DFT results

[GFN1-xTB (tight binding)] TiSSe [P63mc] (remark: doubtful: it relaxed to a cell whose proportions differ from the given one's by over 8%): density of states within about 0.4 eV of the Fermi level = 0.821 states/eV per atom, energy relative to the P-6m2 order with 0% unlike pairs = -7.209 meV/atom
[LDA] Co₇Zr₄Ge₆ [Im3̄m], -1.6% isotropic strain within the (001) plane: density of states within about 0.4 eV of the Fermi level = 0.498 states/eV per atom
[LDA] W₂RbO₆ [Fd3̄m], -1.6% isotropic strain within the (001) plane (remark: doubtful: the average over energy may be far from the value at the Fermi level itself, and can even change the other way): density of states within about 0.4 eV of the Fermi level = 0.501 states/eV per atom
[LDA] C14 Laves phase Mn₂Th [P6₃/mmc], +3% [0001]/[11̄00] shear strain: density of states within about 0.4 eV of the Fermi level = 1.622 states/eV per atom, spin polarisation near the Fermi level = -14.45 %, largest spin moment on one atom = 2.364 μB
[r2SCAN+D3(BJ)] W₂NbTaSe₈ [P6̄m2], ε_[112̄0] = -1.5%, uniaxial: density of states within about 0.4 eV of the Fermi level = 0.353 states/eV per atom, energy relative to the unstrained cell = 2.682 meV/atom, uniaxial stress, positive in tension = -2.632 GPa
[SCAN] PtRu₅ [Pmmn]: density of states within about 0.4 eV of the Fermi level = 0.891 states/eV per atom
[GGA-PBE] Li4MnCo3O8 [R-3m], -3% biaxial strain in the (0001) plane (remark: doubtful): density of states within about 0.4 eV of the Fermi level = 0.274 states/eV per atom
[GGA-PBEsol] CsW2O6 [Fd-3m], -2% biaxial strain in the (001) plane (remark: doubtful): density of states within about 0.4 eV of the Fermi level = 0.500 states/eV per atom
[LDA] W2MoS6O3 [Cmmm]: density of states within about 0.4 eV of the Fermi level = 0.314 states/eV per atom
[r²SCAN] pyrite-type PdAs₂: density of states within about 0.4 eV of the Fermi level = 0.221 states/eV per atom
[AM05] Nb₂ZrPb₃O₉ [P4mm]: density of states within about 0.4 eV of the Fermi level = 0.285 states/eV per atom
[LDA] TiNbAl4 [P2]: density of states within about 0.4 eV of the Fermi level = 0.851 states/eV per atom
[GGA-PBEsol] Sb [P4/mmm]: density of states within about 0.4 eV of the Fermi level = 0.514 states/eV per atom
[GGA-PBEsol] InMo₂Zr₂Te₈ [Imm2], -0.5% isotropic strain within the (001) plane: density of states within about 0.4 eV of the Fermi level = 0.374 states/eV per atom, largest spin moment on one atom = 0.001 μB
[r2SCAN+rVV10] ReMo₃S₅Se₃ [P3m1], +1.6% isotropic strain within the (0001) plane: density of states within about 0.4 eV of the Fermi level = 0.186 states/eV per atom, spin polarisation near the Fermi level = 38.31 %, largest spin moment on one atom = 0.511 μB
[r²SCAN] Sn2Si4C5Ge [P3m1], +3.6% biaxial strain in the (10-10) plane: density of states within about 0.4 eV of the Fermi level = 0.126 states/eV per atom, energy relative to the unstrained cell = 37.28 meV/atom, mean in-plane stress, positive in tension = 11.25 GPa
[GGA-PBE] ordered PtGe₀.₃₇₅Si₀.₆₂₅ [Pm], -0.5% isotropic strain within the (001) plane: density of states within about 0.4 eV of the Fermi level = 0.252 states/eV per atom
[AM05] Au₃AgO₈ [Amm2]: density of states within about 0.4 eV of the Fermi level = 0.328 states/eV per atom
[GGA-PBEsol] ordered Pt₂Si₀.₂₅Ge₀.₇₅ [P6̄m2], external pressure of 2.5 GPa: density of states within about 0.4 eV of the Fermi level = 0.448 states/eV per atom
[GGA-PBEsol] Co₈Ta₃Ti [P4̄m2]: density of states within about 0.4 eV of the Fermi level = 1.395 states/eV per atom, spin polarisation near the Fermi level = -11.05 %, largest spin moment on one atom = 0.342 μB
[GGA-PBEsol] ordered W₀.₅Mo₀.₅N [R3], +2.4% biaxial strain in (112̄0), no Poisson relaxation: density of states within about 0.4 eV of the Fermi level = 0.489 states/eV per atom, mean in-plane stress, positive in tension = 20.85 GPa
[optB88-vdW] Ni₃Co₂Si₁₀ [Immm], +2.4% strain along the [010] axis, no transverse cell relaxation: density of states within about 0.4 eV of the Fermi level = 0.184 states/eV per atom
[GGA-PBE] Pt₇IrGe₂Si₆ [Pm]: density of states within about 0.4 eV of the Fermi level = 0.255 states/eV per atom
[LDA] Y₅Si₃ [P6₃/mcm], ε_[0001] = -0.5%, uniaxial: density of states within about 0.4 eV of the Fermi level = 0.682 states/eV per atom